Simulation summary

When MgPt2In (space group P4/mmm) is calculated with HSE06 hybrid DFT, the density of electronic states g(E) within roughly 0.4 eV on either side of the Fermi level is 0.229 states/eV per atom.

We ran HSE06 hybrid DFT on Zn substituting for Ag (3-fold site) in AgTeO3 (space group P21/m) (12.5% Zn) and found that its computed largest Eg near the Fermi energy is 2.336 eV and its computed gap between the highest occupied and lowest unoccupied levels is 0.000 eV.

When the (100) surface of Ga5As2Sb3 (space group I-4m2, #119) (6.3 Å thick film) is calculated with HSE06 hybrid DFT, the surface formation energy is 0.59 J/m2.

We ran HSE06 hybrid DFT on the (010) surface of Ag2TeS2Se (space group Cmc2_1, #36) (8.4 Å thick film) and found that its ionization potential (IP) is 5.99 eV.

When Mg4Pt4ZnIn3 (space group P-43m, #215) is calculated with GGA-PBEsol, the density of electronic states g(E) within roughly 0.4 eV on either side of the Fermi level is 0.417 states/eV per atom and the maximum zone-centre phonon frequency ω_max of the modelled cell is 257.8 cm⁻¹.

When In3Ga2P4Sb (space group Cm, #8) is calculated with HSE06 hybrid DFT, the shortest nearest-neighbor distance is 2.367 Å.

When Zr2TiPd5 (space group I4/mmm, #139) is calculated with r²SCAN+D3(BJ), the heat of formation is -0.72 eV per atom.

We ran HSE06 hybrid DFT on a W_Mo^0 center (site 1 of 2) in a sheet of W3Mo2S10 (30-atom supercell, elemental reference states) and found that its formation enthalpy is 0.19 eV.

When Ni3Sn2Sb (space group Cmcm, #63) is calculated with GGA-PBEsol, the bulk elastic modulus is 131 GPa.

When the (001) surface of NaSO4 (space group P-1) (17.3 Å film) is calculated with r²SCAN+D3(BJ), the surface formation energy is 0.37 J/m2.

When the (100) surface of WRuNi2 (space group I-4m2, #119) (3.7 Å thick film) is calculated with HSE06 hybrid DFT (remark: doubtful: it includes the strain energy of another functional's geometry), the surface formation energy is 2.93 J/m2.

We ran PBEsol+DMFT on Nb2WCN2 (space group P-6m2, #187) and found that its max. long-lived d moment (PM state) is 0.088 Bohr magnetons and its largest equal-time local magnetic moment of any d shell is 1.624 Bohr magnetons.

We ran WC on CsSnSb (space group P6_3mc, #186) and found that its electron band mass is 0.59 m_0.

When the (11-20) surface of TiPdGe (space group P-6m2) (8.5 Å film) is calculated with SevenNet-l3i5 (machine-learned potential), the surface formation energy is 1.28 J/m2.

We ran GGA-PBEsol on K2CdGeSeS3 (space group Cm, #8) and found that its heat of formation is -0.85 eV per atom.

When PtCoNi2Ge4 (space group Pm, #6) is calculated with LAK, the density of electronic states g(E) within roughly 0.4 eV on either side of the Fermi level is 0.311 states/eV per atom.

When the (100) surface of La2Pd2Sn (space group P4/mbm, #127) (3.9 Å thick film) is calculated with r2SCAN meta-GGA, the work function is 2.61 eV.

We ran r²SCAN+D3(BJ)+SOC on a Si_i^0 center in CaIrPtSi2 (space group P4/nmm, #129) (30-atom host supercell) and found that its density of electronic states g(E) within roughly 0.4 eV on either side of the Fermi level is 0.296 states/eV per atom.

When YSc4In2N7 (space group C2/m, #12) is calculated with HSE06 hybrid DFT, the heat of formation is -1.35 eV per atom.

We ran PET-MAD-S 1.6 (machine-learned potential) on the (110) surface of YMoN3 (space group P21/m) (8.9 Å film) and found that its surface formation energy is 0.96 J/m2.

When Cd2ZnS2Te (space group Cm, #8) is calculated with HSE06 hybrid DFT, the atomic volume is 26.3 Å^3/atom.

When In5Ga3TeSe7 (space group P3m1, #156) is calculated with HISS, the computed largest Eg near the Fermi energy is 0.992 eV and the computed gap between the highest occupied and lowest unoccupied levels is 0.992 eV.

When Ru2GeSn (space group P4/mmm, #123) is calculated with rVV10, the density of electronic states g(E) within roughly 0.2 eV on either side of the Fermi level is 0.231 states/eV per atom and the Fermi velocity averaged over the Fermi surface is 5.858 10⁵ m/s.

We ran EAM (force field) on the (110) surface of PtNiCu3 (space group Imm2, #44) (4.2 Å thick film) and found that its surface formation energy is 1.96 J/m2.